Calculated properties

According to vdW-DF-cx, Ba2HgSb2 in Cmc21 has a theoretical electronic band gap of 0.15 eV. According to DFT-r2SCAN, the (100) face of IrCo5Ni in I4mm (6.3 Å thick film) has a theoretical electronic band gap of 0.00 eV.